Calculated properties

monoclinic hafnium oxide, In–Si defect pair ($\mathrm{In_{Hf}}$–$\mathrm{Si_{Hf}}$) by HSE (remark: the host may rearrange around In_Hf–Si_Hf(+1)) → net spin magnetic moment m$_s$ at defect charge +1 2 Bohr magnetons